Simulation summary

[DFT (r2SCAN)] monoclinic MgHf2Zr2 (space group C2/c, No. 15): mean interband ε″ (800–2500 nm) = 47
[DFT (r2SCAN)] tetragonal Ti5NbIn4 (space group P4/mmm, No. 123): mean interband ε″ (800–2500 nm) = 34
[DFT (r2SCAN)] trigonal Pt3Cu2Au (space group P-3m1, No. 164): mean interband ε″ (800–2500 nm) = 37
[r2SCAN+rVV10] rhombohedral Y2BiAs (space group R-3m, No. 166): mean interband ε″ (800–2500 nm) = 9.7
[DFT (r2SCAN)] orthorhombic Ta6RhIr5 (space group Immm, No. 71): mean interband ε″ (800–2500 nm) = 13
[DFT (r2SCAN)] hexagonal Ba4Al3Si5 (space group P-6m2, No. 187): mean interband ε″ (800–2500 nm) = 14
[DFT (r2SCAN)] orthorhombic YRhSi (space group Pnma, No. 62): mean interband ε″ (800–2500 nm) = 27
[r2SCAN+rVV10] Y6SnAs2Te3 (space group C2/m): mean interband ε″ (800–2500 nm) = 5.1
[DFT (r2SCAN)] tetragonal HfNbMn2 (space group I4/mmm, No. 139): mean interband ε″ (800–2500 nm) = 31
[DFT (r2SCAN)] tetragonal Nb2Ni2Rh (space group P4/mbm, No. 127): mean interband ε″ (800–2500 nm) = 40
[DFT (r2SCAN)] CaCu8P4 (space group I4/m): mean interband ε″ (800–2500 nm) = 14
[DFT (r2SCAN)] monoclinic Ba2Sn3Ge2 (space group C2/m, No. 12): mean interband ε″ (800–2500 nm) = 24
[DFT (r2SCAN)] IrPd2Pt (space group P4mm): mean interband ε″ (800–2500 nm) = 82
[DFT (r2SCAN)] tetragonal BaMg2RhGa (space group P4/mmm, No. 123): mean interband ε″ (800–2500 nm) = 9.5
[DFT (r2SCAN)] hexagonal Ta3AsSe3 (space group P63/m, No. 176): mean interband ε″ (800–2500 nm) = 17
[DFT (r2SCAN)] Ba3Pd4Ge2 (space group C2/m): mean interband ε″ (800–2500 nm) = 24
[DFT (r2SCAN)] beta-ditantalum hydride: mean interband ε″ (800–2500 nm) = 19
[DFT (r2SCAN)] rhombohedral La2AuAl6Si4 (space group R-3m, No. 166): mean interband ε″ (800–2500 nm) = 16
[DFT (r2SCAN)] pyrite-type osmium dioxide: mean interband ε″ (800–2500 nm) = 46
[DFT (r2SCAN)] tetragonal Y2IrAl8 (space group P4/mmm, No. 123): mean interband ε″ (800–2500 nm) = 26
[DFT (r2SCAN)] orthorhombic HfRuSi2 (space group Immm, No. 71): mean interband ε″ (800–2500 nm) = 36
[DFT (r2SCAN)] tetragonal NbRuPtZn (space group I-4m2, No. 119): mean interband ε″ (800–2500 nm) = 19
[DFT (r2SCAN)] NbMnNiIr (space group Pmmm): mean interband ε″ (800–2500 nm) = 31
[DFT (r2SCAN)] orthorhombic Ti3RhIr2 (space group Cmmm, No. 65): mean interband ε″ (800–2500 nm) = 18